First-principles data

## cubic ReCu4In in F-43m
HSE06 results
atomic volume: 13.5 Å³ per atom

## α-Mg2C3, +4.5% shear strain between [001] and [010]
rSCAN results
calculated electronic band gap: 2.01 eV

## trigonal Sr3As2 in P-3m1, on the lattice of Ca3As2
M08-HX results
calculated minimum direct band gap: 3.567 eV

## cubic YAg2Al in Fm-3m
optB88-vdW results
density of states N(E) averaged over approximately E_F ± 0.2 eV: 0.387 states/eV per atom
average v_F: 6.616 10⁵ m/s

## orthorhombic NiInSn in Ima2
PBEsol results
remark: without LO-TO splitting
maximum zone-center phonon frequency (no LO-TO splitting): 201 cm⁻¹

## wolframite-type ScNbO4 in P2/c
r²SCAN+D3(BJ) results
atomic volume: 11.5 Å³ per atom

## MnGa in Cmcm
HISS results
calculated electronic band gap: 0.00 eV

## trigonal HfZr2Se3Te3 in P3m1, at 3 GPa
r²SCAN+rVV10 results
density of states N(E) averaged over approximately E_F ± 0.2 eV: 0.210 states/eV per atom

## rhombohedral Sc3C2 in R-3m, on the lattice of Sc3N2
HSE06 results
lowest zone-centre optic mode frequency (negative when imaginary): 149.5 cm⁻¹

## rhombohedral Na2TiTeO6 in R3
AM05+U results
ε_∞ (isotropic average): 3.664
orientationally averaged refractive index in the long-wavelength limit: 1.914
extraordinary minus ordinary refractive index: -0.355

## orthorhombic CaLaMg4 in Imm2, on the lattice of CaLaIn4
HSE06 results
calculated electronic band gap: 0.00 eV

## orthorhombic PdNiAuIn in Pmmm, -3% biaxial strain in the (001) plane
HSE06 results
density of states N(E) averaged over approximately E_F ± 0.2 eV: 0.183 states/eV per atom
E(ε) − E(0): 20.79 meV atom⁻¹
direction-averaged in-plane stress σ_ip (positive for tension): -7.761 GPa